{"formula": "AgCdAlTe₃", "sg": "Cm, No. 8", "xc": "G₀W₀@r2SCAN (with r2SCAN's spin-orbit coupling added)", "smallest direct bandgap in single-shot GW (G₀W₀) with spin–orbit effects [eV]": 1.46, "calculated minimum direct gap minus fundamental gap from G0W0 with spin-orbit coupling [eV]": 0.00}
{"formula": "K2SnAs2S6", "sg": "P-3", "xc": "r2SCAN+rVV10", "ΔHf [eV/atom]": -0.7}
{"formula": "KMgPO₄·H₂O", "sg": "Pc, No. 7", "xc": "r2SCAN+rVV10", "ΔHf [eV/atom]": -2.3}
{"formula": "Sc₃S₂", "sg": "R3̄m, No. 166", "case": "no spin", "xc": "r2SCAN", "ΔHf [eV/atom]": -1.7}